DFT results

HSE06 gives a Ga-on-Si substitution in tetragonal HfSiC<sub>2</sub> in P-4m2, No. 115 (1 in 8) (remark: doubtful: it includes the strain energy of another functional's geometry) a substitution energy of 1.3 eV. BLYP gives In substituting for Hf in BaPbHf2O6 in Amm2 (1 in 6) (remark: doubtful: it includes the strain energy of another functional's geometry) a substitution energy of 8.6 eV. PET-MAD-S 1.6 (machine-learned potential) gives a (001) slab of tetragonal Ca<sub>4</sub>Ir intermetallic in I4<sub>1</sub>/amd, No. 141 (6.1 Å film) a surface energy γ of 0.5 J m-2. HISS gives a (111) slab of L12 Pd<sub>3</sub>Cu (11.0 Å film) a vacuum work function of 5.2 eV. HSE06 gives a Ti-on-Mo substitution (site 3 of 4) in cubic Nb<sub>3</sub>Mo<sub>13</sub> intermetallic in Pm-3m, No. 221 (1 in 26) a density of states N(E) averaged over approximately E<sub>F</sub> ± 0.4 eV of 0.416 states/eV per atom. SevenNet-0 (machine-learned potential) predicts that triclinic Li<sub>4</sub>Tl<sub>2</sub>Al<sub>2</sub>Se<sub>3</sub>S<sub>5</sub> in P1, No. 1 has an enthalpy of mixing ΔH<sub>mix</sub> from the I-4 end members Li<sub>2</sub>TlAlSe<sub>4</sub> and Li<sub>2</sub>TlAlS<sub>4</sub> of -0.036 meV per atom. r2SCAN gives hexagonal titanium chromium carbide TiCrC<sub>2</sub> in P6<sub>3</sub>/mmc, No. 194 an a of 2.932 Å and a length of lattice vector c of 9.726 Å. HSE06 predicts that a Na-on-Ag substitution in monoclinic Ag<sub>2</sub>Al<sub>2</sub>S<sub>3</sub>Se in C2, No. 5 (1 in 8) has a calculated maximum bandgap in the neighbourhood of the Fermi energy of 2.999 eV and a calculated energy separation between the highest filled and lowest empty states of 2.999 eV. r2SCAN gives the (100) surface of LaNbMnGe2 in I-4m2 (8.1 Å film) a magnetization M of 0.5 μB/atom. PBEsol gives a neutral Si-site vacancy (next to 2 Si and 2 Sn) in tetragonal tin silicide Sn<sub>3</sub>Si<sub>5</sub> in P-4m2, No. 115 (32-atom cell) a mean radial displacement of the defect's first coordination shell (positive outward) of -0.314 Å and a largest displacement of a host atom of 0.834 Å. vdW-DF gives a (110) slab of tetragonal Mg<sub>2</sub>ScZn intermetallic in P4mm, No. 99 (8.9 Å film) a calculated electronic band gap of 0.0 eV. r²SCAN+rVV10 gives tetragonal Fe<sub>5</sub>PtPd<sub>2</sub>Ni<sub>2</sub> intermetallic in P4mm, No. 99 a formation energy from the elements of -0.1 eV/atom. r2SCAN gives orthorhombic magnesium zinc nickel oxide MgZn<sub>2</sub>NiO<sub>4</sub> in Cmmm, No. 65 a volume of 9 Å^3/atom. PBEsol predicts that a neutral Ti-on-vanadium antisite in tetragonal TiVAl<sub>2</sub> intermetallic in I4/mmm, No. 139 (36-atom cell) has a density of states N(E) averaged over approximately E<sub>F</sub> ± 0.4 eV of 0.734 states/eV per atom. PBE0-1/3 gives a Cd-on-Hg substitution (next to 1 S and 3 Se) in monoclinic Hg<sub>3</sub>SSe<sub>2</sub> in Cm, No. 8 (1 in 18) a calculated maximum bandgap in the neighbourhood of the Fermi energy of 1.263 eV and a calculated energy separation between the highest filled and lowest empty states of 1.263 eV. HSEsol predicts that a freestanding sheet of zirconium titanium palladium telluride Zr<sub>2</sub>TiPdTe<sub>8</sub> has a valence band maximum below the vacuum level of 4.9 eV. PBEsol predicts that a Cd-on-Ag substitution in orthorhombic Sc<sub>5</sub>Co<sub>2</sub>Ag intermetallic in Fmmm, No. 69 (1 in 4) has a density of states N(E) averaged over approximately E<sub>F</sub> ± 0.4 eV of 1.021 states/eV per atom. PBEsol predicts that monoclinic RuCoNi intermetallic in C2/m, No. 12 has a volume of 11 Å^3/atom. r²SCAN+SOC predicts that a Bi-on-Ge substitution in tetragonal Ni<sub>9</sub>Ge<sub>2</sub>As in P4/mmm, No. 123 (1 in 8) has a substitution energy of 2.5 eV. r2SCAN predicts that In4Al2As5Sb in P3m1 has an a of 4.266 Å and a length of lattice vector c of 21.03 Å. r2SCAN predicts that the (001) surface of RuAsTe in P21/c (8.8 Å film) has a vacuum work function of 4.6 eV. HSE06 predicts that a neutral Cd-on-Sn antisite (site 2 of 2) in monoclinic lead cadmium tin selenide PbCdSn<sub>2</sub>Se<sub>4</sub> in P2/m, No. 10 (32-atom cell, from the pure elements) (remark: doubtful: it includes the strain energy of another functional's geometry) has a defect formation enthalpy ΔH<sub>f</sub> of -0.6 eV. r²SCAN+D3(BJ) predicts that a neutral Ge vacancy (site 1 of 2) in SnGe3O8 in P2/m (48-atom cell) has a total spin magnetic moment of the cell of 4 μ_B and a highest spin moment of any atom of 0.747 μ_B. HSE06 predicts that a neutral In-on-P antisite in orthorhombic InBPAs in Pmm2, No. 25 (32-atom cell) has a density of states N(E) averaged over approximately E<sub>F</sub> ± 0.4 eV of 0.061 states/eV per atom. r2SCAN gives ZrAlNb2C3 in Cm a volume of 13 Å^3/atom. r2SCAN gives a neutral Al-on-Ir antisite in cubic MgIrRhAl intermetallic in F-43m, No. 216 (32-atom cell, from the pure elements) (remark: doubtful) a defect formation enthalpy ΔH<sub>f</sub> of 0.9 eV. r²SCAN+D3(BJ)-ATM gives Cd substituting for Ca in SrCa3Rh in R-3m (1 in 21) (remark: doubtful: it includes the strain energy of another functional's geometry) a substitution energy of 0.2 eV. r2SCAN gives monoclinic niobium tungsten nickel germanide NbW<sub>3</sub>Ni<sub>4</sub>Ge<sub>4</sub> in Pm, No. 6 an a of 6.247 Å, a cell length b of 3.627 Å, a length of lattice vector c of 7.195 Å, a calculated density of 11.92 g cm⁻³, an average nearest-neighbour interatomic distance of 2.425 Å and a β (conventional cell) of 90.92 degrees. r2SCAN predicts that a (110) slab of tetragonal Hf<sub>5</sub>Mn<sub>4</sub>Ga intermetallic in P4/mmm, No. 123 (4.5 Å film) has a vacuum work function of 4.3 eV. r2SCAN gives a neutral P-site vacancy in cubic protactinium phosphide Pa<sub>3</sub>P<sub>4</sub> in I-43d, No. 220 (28-atom cell) a density of states N(E) averaged over approximately E<sub>F</sub> ± 0.4 eV of 1.456 states/eV per atom. PBEsol gives a neutral Bi-site vacancy in rhombohedral molybdenum bismuth fluoride MoBiF<sub>6</sub> in R-3, No. 148 (32-atom cell) a total spin magnetic moment of the cell of 9 μ_B and a highest spin moment of any atom of 1.890 μ_B. HISS gives a (100) slab of tetragonal tantalum diboride in I4<sub>1</sub>/amd, No. 141 (7.9 Å film) a calculated electronic band gap of 0.0 eV. Experiment gives bulk TaB2 (phase not stated) a band gap of 0 eV (metallic, no gap).